Computed values

crystal & space group & system & measured & method & remark & result \\
\hline
Sn2S2SeTe & P3m1 & -2% biaxial strain in the (0001) plane & - & RPBE+D3 & - & density of states within about 0.2 eV of the Fermi level 0.256 states/eV per atom \\
TaVSe$_5$ & I4mm & 1 GPa & - & vdW-DF-cx & - & theoretical band gap 0.00 eV \\
CeOTe & P3m1 & under biaxial strain of -0.8% in the (11-20) plane & - & DFT-PBE & - & lattice constant a 3.838 Å; lattice constant c 17.64 Å; density 6.234 g/cm³; mean distance to the nearest neighbour 2.646 Å; shortest distance from O to its first shell of neighbours 2.268 Å; longest distance from O to its first shell of neighbours 2.383 Å \\
TiMoCu$_4$ & F-43m & - & - & PET-OMat-S (machine-learned potential) & - & volume 13.3 Å³ per atom \\
hexagonal GaTe & P63/mmc & - & - & MACE-MPA-0 (machine-learned potential) & doubtful: it includes the strain energy of another functional's geometry & energy relative to the P63mc structure 0.21 meV/atom \\
alpha-NaAlO$_2$ & - & - & - & DFT-PBEsol & - & volume 9.5 Å³ per atom \\
CsRbZrCl$_6$ & F-43m & - & - & PET-OMAD-S (machine-learned potential) & - & shear modulus (Hill average) 5.83 GPa; Young's modulus (Hill average) 15.19 GPa; elastic constant C11 18.68 GPa; elastic constant C12 9.89 GPa; elastic constant C44 7.05 GPa \\
AuIn$_2$ & Fm-3m & - & Debye temperature 187 K (CaF2 type, calorimetric, from 1.4-4.2 K heat capacity, low-temperature calorimetry) & DFT-PBEsol & - & elastic constant C44 25.05 GPa; Poisson's ratio (Hill average) 0.358; longitudinal speed of sound in a polycrystal 3.147 km/s; transverse speed of sound in a polycrystal 1.478 km/s; elastic Debye temperature 173.6 K \\
C15 Laves phase BaPd$_2$ & - & under biaxial strain of +0.8% in the (001) plane & - & DFT (r2SCAN) & - & volume 21.6 Å³ per atom \\
ordered In$_{0.5}$Ga$_{0.5}$AlSe$_3$ & Cm & ε$_{biax}$ = +2.4% in the (001) plane, all other strains zero & - & DFT-PBE & - & theoretical band gap 1.25 eV \\
lacunar spinel Mo$_4$AlS$_8$ & F-43m & 1.5 GPa & - & AM05 & doubtful: the smearing may have much effect on the result & largest spin moment on one atom 0.019 μB \\
RuNiAl$_2$ & P4/mmm & shear strain of +1.5% between the [100] and [001] directions & - & DFT-PBE & - & theoretical band gap 0.00 eV \\